GGA-PBEsol gives cubic tungstic oxide (Pm-3m) a total-energy difference E − E_Im-3 of 0.64 meV atom⁻¹.